Computed values

Task: estimate the r²SCAN+rVV10 result for the band of the bend of OH bonded to Si (mixed with the Si-O stretch of OH bonded to Si; the lower in wavenumber of 2 such; 3 modes per cell) at the reacting site before the step O-H* + Si(nPr)Cl3 → O-Si(nPr)Cl2* + HCl on α-cristobalite SiO2(101) with 4.9 single silanols per nm² (1.6 nm² cell).
Answer: portion of the band attributable to the stated motion 64 %

Task: estimate the HSE06-D3(BJ)//r²SCAN+rVV10 result for the reaction HfCl3* → HfCl2* + Cl* (further dissociation; following HfCl4 → HfCl3* + Cl*; the grafted Hf is bonded to three O of the surface) on pristine amorphous InGaZnO4 (simulation box cross-sectional area: 1.16 nm2) (remark: not checked against measurements; one patch of a glass that a learned potential made; other bonds change too).
Answer: reaction energy 0.26 eV